Computed values

1. orthorhombic MnZrSi2 (Pmn2_1): PET-OMat-S (machine-learned potential) Voigt–Reuss–Hill shear modulus 81.57 GPa, E_VRH 204.1 GPa
2. hexagonal MoWTe4 (P-6m2): r²SCAN+D3(BJ)-ATM Voigt–Reuss–Hill shear modulus 29.58 GPa, E_VRH 70.45 GPa, elastic modulus C11 132.2 GPa, elastic modulus C12 29.24 GPa, elastic modulus C13 10.12 GPa
3. hexagonal VSiC2 (P6_3mc): PET-OMat-S (machine-learned potential) Voigt–Reuss–Hill shear modulus 80.88 GPa, E_VRH 212.6 GPa, elastic modulus C11 337.5 GPa, elastic modulus C12 108.4 GPa, elastic modulus C13 123.3 GPa, elastic modulus C33 333.9 GPa
4. tetragonal ZnCdMg2O4 (P4/mmm): PBEsol Voigt–Reuss–Hill shear modulus 80.34 GPa, E_VRH 206.5 GPa, elastic modulus C11 253.6 GPa, elastic modulus C12 115.4 GPa, elastic modulus C13 112.4 GPa
5. YSc2In3N6 (Cm): MACE-MPA-0 (machine-learned potential) Voigt–Reuss–Hill shear modulus 91.28 GPa, E_VRH 229.8 GPa, Hill-averaged Poisson ratio 0.259, longitudinal sound speed in the polycrystalline material 6.547 km/s, transverse wave speed c_T in a polycrystalline solid 3.735 km/s, θ_D from the mean sound velocity 527.7 K
6. ZnSiN2 (R3m): PET-OMat-S+D3(BJ) (machine-learned potential) Voigt–Reuss–Hill shear modulus 92.74 GPa, E_VRH 236.4 GPa, elastic modulus C11 319.9 GPa, elastic modulus C12 108.2 GPa, elastic modulus C13 87.85 GPa, elastic modulus C33 365.9 GPa
7. monoclinic Nb2VHfN4 (P2/m): SevenNet-0 (machine-learned potential) Voigt–Reuss–Hill shear modulus 64.77 GPa, E_VRH 180.8 GPa
8. rhombohedral AlGaAsSb (R3m): rev-vdW-DF2 Voigt–Reuss–Hill shear modulus 31.33 GPa, E_VRH 78.43 GPa, elastic modulus C11 97.25 GPa, elastic modulus C12 31.90 GPa, elastic modulus C13 26.00 GPa, elastic modulus C33 112.0 GPa
9. cubic Nb6SiAs (Pm-3): MACE-MPA-0 (machine-learned potential) Voigt–Reuss–Hill shear modulus 90.25 GPa, E_VRH 233.3 GPa, elastic modulus C11 343.7 GPa, elastic modulus C12 109.5 GPa, elastic modulus C44 75.77 GPa, Hill-averaged Poisson ratio 0.293
10. rhombohedral GaV3Nb3Ge (R3): PET-OMAD-S (machine-learned potential) Voigt–Reuss–Hill shear modulus 56.30 GPa, E_VRH 150.9 GPa, elastic modulus C11 229.2 GPa, elastic modulus C12 121.0 GPa, elastic modulus C13 123.5 GPa, elastic modulus C33 222.3 GPa
11. cubic CoFe (Pm-3m), in the unit cell of TiCo: r2SCAN Voigt–Reuss–Hill shear modulus 77.35 GPa, E_VRH 179.5 GPa, elastic modulus C11 169.2 GPa, elastic modulus C12 47.35 GPa, elastic modulus C44 90.74 GPa, maximum site-projected spin moment 3.182 μB; vs measured: unstrained CoFe (CuZn type, Pm-3m): ordered moment 3 μB (for Fe, ordered state)
12. monoclinic Mo3WN4 (C2/m): PET-OMAD-S (machine-learned potential) Voigt–Reuss–Hill shear modulus 199.5 GPa, E_VRH 502.5 GPa, Hill-averaged Poisson ratio 0.259, longitudinal sound speed in the polycrystalline material 7.421 km/s, transverse wave speed c_T in a polycrystalline solid 4.232 km/s, θ_D from the mean sound velocity 653.6 K
13. monoclinic Ni3Fe3Se8 (C2/m): MACE-MPA-0 (machine-learned potential) Voigt–Reuss–Hill shear modulus 29.72 GPa, E_VRH 77.11 GPa
14. Co5Zn8 (I-43m): PET-OMat-S (machine-learned potential) Voigt–Reuss–Hill shear modulus 43.26 GPa, E_VRH 116.1 GPa, elastic modulus C11 173.7 GPa, elastic modulus C12 97.02 GPa, elastic modulus C44 46.88 GPa
15. anatase-type ZrO2 (I41/amd): rigid-ion Morse (force field) Voigt–Reuss–Hill shear modulus 69.05 GPa, E_VRH 185.9 GPa, energy relative to the rutile phase 114.7 meV atom⁻¹, Hill-averaged Poisson ratio 0.346, longitudinal sound speed in the polycrystalline material 7.827 km/s, transverse wave speed c_T in a polycrystalline solid 3.798 km/s; vs measured: ZrO2 (phase not stated): shear modulus 95 GPa (ceramic, 298 K, dense, CaO-stabilised), Young's modulus 210 GPa (approximate), Poisson's ratio 0.31 (ceramic, sintered), longitudinal speed of sound 7020 m/s, or 7.02 km/s (ceramic, sample density 5.70 g/cm3), transverse speed of sound 3660 m/s (ceramic, sample density 5.70 g/cm3)
16. orthorhombic Sn2Si3Ge5 (Imm2): LDA Voigt–Reuss–Hill shear modulus 51.01 GPa, E_VRH 123.9 GPa, Hill-averaged Poisson ratio 0.214, H_V (empirical estimate) 7.702 GPa, longitudinal sound speed in the polycrystalline material 5.322 km/s